Computed values

the Y(0001)/Li₃PO₄(010) interface was studied in r²SCAN+rVV10 with HSE06 band edges, where its electron barrier equals 2.64 eV.
Zn0.625Mg0.375S0.5625Se0.4375/GaAs on GaAs(110) was studied in HSE06 with spin–orbit coupling (remark: this method failed a lab check: barrier for electrons), where its electron barrier from the first layer into the second equals -0.128 eV.
Within r²SCAN+rVV10, P42/n Hf3Ge(110) on R-3c LaAlO3(10-14) is found to have a shortest distance across of 2.05 Å and an interface dipole of 0.81 eV.
Within r²SCAN+rVV10, Hf(0001) [P6₃/mmc] on a SrMg(110) [Pm3̄m] substrate is found to have a work of separation of 1.99 J/m², a shortest distance across of 3.01 Å and a contact potential of 1.71 eV.
Within r²SCAN+rVV10, FeAl₆(111) [Cmcm] on a Si₂CN₄(100) [Aea2] substrate (remark: this method failed a lab check: work of separation) is found to have a work of separation of 1.49 J/m².
AgTcO₄(001) [I4₁/a] on a Ge₂Sb₂Te₅(0001) [P3̄m1] substrate was studied in r²SCAN+rVV10, where its work of separation equals 0.34 J/m², its shortest distance across equals 3.08 Å and its interface dipole equals 1.04 eV.
Ga₂O₃(100) [C2/m] contacted by NbTe₄(100) [P4/mcc] was studied in r²SCAN+rVV10 with HSE06 band edges (remark: this method failed a lab check: a barrier's change between two metals on one substrate), where its electron barrier equals 1.29 eV and its hole barrier equals 2.87 eV.
Within r²SCAN+rVV10, P63/mmc MnTe(0001) on Cmc21 Ag5SbS4(110) is found to have a work of separation of 1.13 J/m², a shortest distance across of 2.50 Å and an interface dipole of 0.82 eV.
Within r²SCAN+rVV10, Pb(001) on BAs(110) (zinc blende structure) is found to have a spacing of 2.22 Å.
Within HSE06 with spin–orbit coupling, a SiGe (56.25% Ge)/SiGe (71.875% Ge) heterostructure, strained to Si₀.₄₃₇₅Ge₀.₅₆₂₅ (001) is found to have an electron barrier from the first layer into the second of 0.106 eV, a hole barrier from the first layer into the second of -0.165 eV, a calculated first layer's gap of 0.958 eV and a calculated second layer's gap of 0.900 eV.
a vertical WS₂/WSeTe heterostructure of monolayers was studied in r²SCAN+rVV10, where its binding energy equals 17.91 meV/Å², its spacing equals 3.717 Å and its interface dipole equals 0.086 eV.
TiAl₃(112) [I4/mmm] on a CaCO₃(101̄4) [R3̄c] substrate was studied in r²SCAN+rVV10, where its shortest distance across equals 1.93 Å and its interface dipole equals 1.31 eV.
an InAlAs (68.75% In)/InAsP (68.75% P) heterostructure, strained to InP (001) was studied in HSE06 with spin–orbit coupling, where its electron barrier from the first layer into the second equals -0.117 eV, its hole barrier from the first layer into the second equals 0.134 eV, its calculated first layer's gap equals 1.003 eV and its calculated second layer's gap equals 1.020 eV.
Within r²SCAN+rVV10 with HSE06 band edges, 1L-α-In₂Se₃ (tetrahedral In down)/ZrTe₂ (remark: this method failed a lab check: a barrier's change between two contacts, against spectra) is found to have an electron barrier of 1.038 eV and a hole barrier of 0.499 eV.
the Mo(110)/SrO-terminated SrTiO₃(001) interface was studied in r²SCAN+rVV10 with HSE06 band edges, where its electron barrier equals 0.13 eV.
P-4m2 InGaAs2(112) [zincblende (110)] on P-4m2 AlGaAs2(100) [zincblende (110)], fit 3 was studied in r²SCAN+rVV10 with dielectric-dependent hybrid r²SCAN band edges (remark: not checked against measurements), where its valence offset (film less substrate) equals 0.44 eV and its conduction offset (film less substrate) equals -0.83 eV.